With rev-vdW-DF2, we obtain for N/Co(0001) (ferromagnetic) (most favorable site of the most weakly adsorbed atom at a surface coverage of 10.5 N atoms per nm² (5 per supercell), the rest left on the surface) a vibrational frequency of N in the fixed host (lowest of three modes) of 483 cm⁻¹, a vibrational frequency of N in the fixed host (middle of three modes) of 572 cm⁻¹ and a vibrational frequency of N in the fixed host (highest of three modes) of 598 cm⁻¹.